Calculated properties

CoNi2 [P6_3/mmc] by r2SCAN → energy of formation 0.0 eV/atom
palladium(III) oxide (Pd2O3) [Cmmm] by r2SCAN → energy of formation -0.5 eV/atom
V3O6(AsO4) [P-4m2] by r2SCAN+rVV10 → energy of formation -2.2 eV/atom
KBaBi(BO3)2 [R-3m] by r2SCAN+rVV10 → energy of formation -2.4 eV/atom